DFT results

KCu₃Se₂ [C2/m] / r²SCAN+rVV10 / DOS effective mass of electrons mde: 0.20 m₀ / electron effective mass in the lightest direction: 0.17 m₀ / effective electron mass mn* in the direction of largest mass: 0.28 m₀ / CB to CB+1 separation ΔE at the CBM k-point: 0.91 eV / valence-band DOS effective mass: 2.51 m₀ / hole effective mass in the lightest direction: 0.24 m₀
ZnIn2ZrS5 [P3m1] / r²SCAN+rVV10 / DOS effective mass of electrons mde: 3.47 m₀ / electron effective mass in the lightest direction: 0.66 m₀ / CB to CB+1 separation ΔE at the CBM k-point: 1.71 eV / valence-band DOS effective mass: 1.75 m₀ / hole effective mass in the lightest direction: 0.48 m₀ / separation ΔE between the top valence band and the next lower band at the hole band edge: 0.00 eV
Tl2In2SeS3 [P-3m1] / r²SCAN+rVV10 / DOS effective mass of electrons mde: 0.86 m₀ / electron effective mass in the lightest direction: 0.33 m₀ / effective electron mass mn* in the direction of largest mass: 0.38 m₀ / CB to CB+1 separation ΔE at the CBM k-point: 0.22 eV / valence-band DOS effective mass: 1.32 m₀ / hole effective mass in the lightest direction: 0.15 m₀
BaMg₂N₂ [P3̄m1] / r²SCAN / DOS effective mass of electrons mde: 1.42 m₀ / electron effective mass in the lightest direction: 0.42 m₀ / effective electron mass mn* in the direction of largest mass: 1.59 m₀ / CB to CB+1 separation ΔE at the CBM k-point: 3.82 eV / valence-band DOS effective mass: 1.53 m₀ / hole effective mass in the lightest direction: 0.62 m₀
RbAuI₂Br₂ [P2₁/c] / r²SCAN+rVV10 / DOS effective mass of electrons mde: 2.91 m₀ / electron effective mass in the lightest direction: 1.52 m₀ / effective electron mass mn* in the direction of largest mass: 5.52 m₀ / CB to CB+1 separation ΔE at the CBM k-point: 0.60 eV / valence-band DOS effective mass: 6.44 m₀ / hole effective mass in the lightest direction: 0.43 m₀
delafossite LuAgO₂ / r²SCAN / DOS effective mass of electrons mde: 0.59 m₀ / electron effective mass in the lightest direction: 0.32 m₀ / effective electron mass mn* in the direction of largest mass: 0.83 m₀ / CB to CB+1 separation ΔE at the CBM k-point: 4.19 eV / valence-band DOS effective mass: 4.37 m₀ / hole effective mass in the lightest direction: 0.93 m₀
InSeCl (indium selenide chloride) [P3m1] / r²SCAN+rVV10 / DOS effective mass of electrons mde: 0.24 m₀ / electron effective mass in the lightest direction: 0.19 m₀ / effective electron mass mn* in the direction of largest mass: 0.39 m₀ / CB to CB+1 separation ΔE at the CBM k-point: 3.56 eV / valence-band DOS effective mass: 2.69 m₀ / hole effective mass in the lightest direction: 1.49 m₀
beta-silver bismuth selenide / r²SCAN / DOS effective mass of electrons mde: 0.237 m₀ / electron effective mass in the lightest direction: 0.14 m₀ / effective electron mass mn* in the direction of largest mass: 0.71 m₀ / CB to CB+1 separation ΔE at the CBM k-point: 1.88 eV / valence-band DOS effective mass: 1.586 m₀ / hole effective mass in the lightest direction: 0.273 m₀